Simulation summary

1. a-HfO2 with a surface OH coverage of 6.7 per nm², H2 adsorbed on a full inhibitor layer of trimethoxy(propyl)silane (bound by Si(nPr)(OMe)3 + H* → SiC5H13O2* + CH4O; 2.5 per nm²), 1.19 nm² cell: optB88-vdW//r²SCAN+rVV10 (remark: r2SCAN+rVV10 missed its lab check on layers' densities and losses; one patch of a glass that a learned potential made; the reference surface relaxed to a lower form) molecular E_ads, negative for exothermic adsorption -0.07 eV
2. Mo(110) (clean surface), tetrakis(dimethylamido)hafnium adsorbed on a full inhibitor layer of acetic acid (bound by AcOH → C2H3O* + O* + ½ H2; 3.9 per nm²), 1.54 nm² cell: optB88-vdW//r²SCAN+rVV10 (remark: not checked against measurements) molecular E_ads, negative for exothermic adsorption -1.08 eV
3. amorphous SiO2 with 4.1 OH per nm², H2O adsorbed on a full inhibitor layer of butylphosphonic acid (bound by BuPO3H2 + OH* → PC4H10O3* + H2O; 3.4 per nm²), 1.45 nm² cell: rev-vdW-DF2//r²SCAN+rVV10 (remark: r2SCAN+rVV10 missed its lab check on layers' densities and losses; one patch of a glass that a learned potential made; the slab has a lower form) molecular E_ads, negative for exothermic adsorption -0.85 eV
4. Ru(0001) (clean surface), tricarbonyl(1,3-cyclohexadiene)ruthenium adsorbed on a full inhibitor layer of aniline (bound by aniline → C6H6N* + ½ H2; 1.9 per nm²), less one molecule per cell,, 1.57 nm² cell: rev-vdW-DF2//r²SCAN+rVV10 (remark: not checked against measurements) molecular E_ads, negative for exothermic adsorption -3.84 eV
5. Cu(111) (clean surface), bis(ethylcyclopentadienyl)ruthenium adsorbed on a full inhibitor layer of 1,3-dimethylimidazol-2-ylidene (bound by IMe → C5H7N2* + ½ H2; 3.4 per nm²), 1.48 nm² cell: r²SCAN+rVV10 (remark: not checked against measurements) molecular E_ads, negative for exothermic adsorption -0.73 eV
6. W(110) (clean surface), (cyclopentadienyl)tris(dimethylamido)hafnium adsorbed on a full inhibitor layer of butylamine (bound by BuNH2 → C4H10N* + ½ H2; 6.1 per nm²), less one molecule per cell,, 1.48 nm² cell: r²SCAN+rVV10 (remark: not checked against measurements) molecular E_ads, negative for exothermic adsorption -0.74 eV
7. wurtzite CoO(0001) with 5.7 bridging OH per nm² (a model of native cobalt oxide), bis(ethylcyclopentadienyl)ruthenium adsorbed on a full inhibitor layer of aniline (bound by aniline + OH* → C6H6N* + H2O; 3.6 per nm²), less one molecule per cell,, 1.40 nm² cell: HSE06-D3(BJ)//r²SCAN+rVV10 (remark: not checked against measurements; includes a rearrangement of the surface; the reference layer relaxed to a lower form) molecular E_ads, negative for exothermic adsorption -1.11 eV
8. AlN(0001) with a mixed 3:1 NH2:NH3 termination, one group on every top Al atom, (2,4-dimethylpentadienyl)(ethylcyclopentadienyl)ruthenium adsorbed, 1.00 nm² cell: r²SCAN+rVV10 (remark: not checked against measurements; crowded by its periodic images; the polar slab has an unscreened field) molecular E_ads, negative for exothermic adsorption -0.80 eV
9. amorphous Si3N4 surface with 4.3 NH2 nm⁻² and 4.3 NH nm⁻², (cyclopentadienyl)tris(dimethylamido)hafnium adsorbed on a full inhibitor layer of butylamine (bound by BuNH2 → C4H11N*; 1.7 per nm²), less one molecule per cell,, 1.16 nm² cell: optB88-vdW//r²SCAN+rVV10 (remark: not checked against measurements; one patch of a glass that a learned potential made; the slab has a lower form) molecular E_ads, negative for exothermic adsorption -1.46 eV
10. a-Al2O3 with a surface OH coverage of 7.2 per nm², Mo(CO)6 adsorbed on a full inhibitor layer of methanethiol (bound by MeSH + OH* → CH3S* + H2O; 4.5 per nm²), less one molecule per cell,, 1.11 nm² cell: optB88-vdW//r²SCAN+rVV10 (remark: not checked against measurements; includes a rearrangement of the surface; one patch of a glass that a learned potential made; the slab has a lower form) molecular E_ads, negative for exothermic adsorption -0.84 eV
11. hydroxylated monoclinic ZrO2(-111), with 4.5 bridging OH per nm², H2 adsorbed on a full inhibitor layer of 3-hexyne (bound by hexyne + H* → C6H11*; 3.0 per nm²), 1.33 nm² cell: optB88-vdW//r²SCAN+rVV10 (remark: r2SCAN+rVV10 missed its lab check on layers' densities and losses) molecular E_ads, negative for exothermic adsorption -0.07 eV
12. TiN(111) covered by a complete O layer continuing the N sublattice, with H on one third of the O atoms, aniline adsorbed, 0.93 nm² cell: rev-vdW-DF2//r²SCAN+rVV10 (remark: not checked against measurements) molecular E_ads, negative for exothermic adsorption -0.86 eV
13. a-Ta2O5 with a surface OH coverage of 4.7 per nm², bis(2,4-dimethylpentadienyl)ruthenium adsorbed, 1.27 nm² cell: rev-vdW-DF2//r²SCAN+rVV10 (remark: not checked against measurements; one patch of a glass that a learned potential made; the slab has a lower form) molecular E_ads, negative for exothermic adsorption -1.12 eV
14. amorphous WO3 with an OH density of 4.1 nm⁻², as a model of native W oxide, MoF6 adsorbed, 1.46 nm² cell: r²SCAN+rVV10 (remark: not checked against measurements; one patch of a glass that a learned potential made) molecular E_ads, negative for exothermic adsorption -0.53 eV